Computed values

formula; system; theory; remark; result
Pca2_1 Hf0.5Zr0.5O2 (001) slab in vacuum (3 cation layers); polar axis along c, alternating Hf and Zr planes, clean surfaces; PBEsol on r2SCAN+rVV10 geometries; "not checked against measurements; includes the effect of the field from its faces' net charge; it may have no barrier to the lower form; only metastable"; "excess energy per surface area (mean of both faces, relative to the crystal) 2.178 J/m²; energy relative to the bulk monoclinic (P21/c) phase 1253.9 meV per cation"
Pca2_1 ZrO2 (011) slab in vacuum (8 cation layers); polar axis along c, under +3% biaxial strain, 1 OH⁻ adsorbed on the positive surface and 1 H⁺ on the negative surface per 40 Å² cell; LDA on r2SCAN+rVV10 geometries; "not checked against measurements; includes the effect of the field from its faces' net charge"; "excess energy per surface area (mean of both faces, relative to the equally strained crystal and free H2O at 0 K) 1.225 J/m²; energy relative to the bulk monoclinic (P21/c) phase without strain and free H2O at 0 K 528.9 meV per cation"